Computed values

AlAs0.625Sb0.375/GaAs0.1875Sb0.8125 on InP(001); HSE06 with spin–orbit coupling; electron barrier from the first layer into the second -0.073 eV; hole barrier from the first layer into the second -0.820 eV; calculated first layer's gap 1.523 eV; calculated second layer's gap 0.630 eV
Hg0.0625Cd0.9375S/InP on InP(110); HSE06 with spin–orbit coupling (remark: this method failed a lab check: barrier for electrons); electron barrier from the first layer into the second 0.249 eV
junction between AlP0.75As0.25 and In0.25Al0.75As0.1875P0.8125 grown on AlP0.75As0.25(001); HSE06 with spin–orbit coupling; electron barrier from the first layer into the second 0.091 eV; hole barrier from the first layer into the second -0.192 eV; calculated first layer's gap 2.113 eV; calculated second layer's gap 2.012 eV
junction between GaP0.375As0.625 and GaP0.25As0.75 grown on GaAs(001); HSE06 with spin–orbit coupling; electron barrier from the first layer into the second -0.061 eV; hole barrier from the first layer into the second -0.038 eV; calculated first layer's gap 1.605 eV; calculated second layer's gap 1.506 eV
junction between AlP and Ga0.25Al0.75P grown on GaP(001); HSE06 with spin–orbit coupling; electron barrier from the first layer into the second 0.151 eV; hole barrier from the first layer into the second -0.149 eV; calculated first layer's gap 2.204 eV; calculated second layer's gap 2.206 eV
junction between PbTiO3 and NaSb0.75Nb0.25O3 grown on NaSb0.75Nb0.25O3(001); a dielectric-dependent hybrid with spin–orbit coupling (remark: this method failed a lab check: barrier for electrons); electron barrier from the first layer into the second 0.306 eV
junction between Ga0.4375In0.5625Sb and Al0.625In0.375Sb grown on InAs0.25Sb0.75(001); HSE06 with spin–orbit coupling (remark: a layer has next to no gap); electron barrier from the first layer into the second 0.713 eV; hole barrier from the first layer into the second 0.259 eV; calculated first layer's gap 0.046 eV; calculated second layer's gap 1.019 eV
junction between In0.0625Al0.5625Ga0.375N and In0.125Al0.4375Ga0.4375N grown on GaN(0001); HSE06 with spin–orbit coupling; electron barrier from the first layer into the second -0.334 eV; calculated first layer's gap 3.946 eV; calculated second layer's gap 3.548 eV
InAs0.5625Sb0.4375/AlSb on InAs0.75Sb0.25(001); HSE06 with spin–orbit coupling (remark: a layer has next to no gap); electron barrier from the first layer into the second 1.236 eV; hole barrier from the first layer into the second 0.216 eV; calculated first layer's gap 0.036 eV; calculated second layer's gap 1.488 eV
In0.375Al0.0625Ga0.5625As0.1875P0.0625Sb0.75/AlP0.125Sb0.875 on GaSb(110); HSE06 with spin–orbit coupling; electron barrier from the first layer into the second 0.611 eV; hole barrier from the first layer into the second 0.393 eV; calculated first layer's gap 0.441 eV; calculated second layer's gap 1.445 eV
junction between InSb0.125As0.875 and In0.1875Ga0.8125As0.25Sb0.75 grown on GaSb(001); HSE06 with spin–orbit coupling; electron barrier from the first layer into the second 0.531 eV; hole barrier from the first layer into the second -0.353 eV; calculated first layer's gap 0.135 eV; calculated second layer's gap 0.313 eV
SrSnO3/BaTiO3 on BaTiO3(001); a dielectric-dependent hybrid with spin–orbit coupling (remark: this method failed a lab check: barrier for electrons); electron barrier from the first layer into the second -0.338 eV
CdTe/Hg0.6875Cd0.3125Te on CdTe(001); HSE06 with spin–orbit coupling; electron barrier from the first layer into the second -0.823 eV; hole barrier from the first layer into the second -0.338 eV; calculated first layer's gap 1.266 eV; calculated second layer's gap 0.105 eV
AlP/Al0.625Ga0.375P on GaAs0.1875P0.8125(001); HSE06 with spin–orbit coupling; electron barrier from the first layer into the second 0.210 eV; hole barrier from the first layer into the second -0.240 eV; calculated first layer's gap 2.229 eV; calculated second layer's gap 2.198 eV
junction between Zn0.625Cd0.375S0.9375Te0.0625 and MgS grown on MgS(001); HSE06 with spin–orbit coupling; electron barrier from the first layer into the second 0.943 eV; hole barrier from the first layer into the second 1.311 eV; calculated first layer's gap 2.285 eV; calculated second layer's gap 4.539 eV
junction between SrSn0.75Zr0.25O3 and LaScO3 grown on SrSn0.75Zr0.25O3(001); a dielectric-dependent hybrid with spin–orbit coupling (remark: this method failed a lab check: barrier for electrons); electron barrier from the first layer into the second 1.406 eV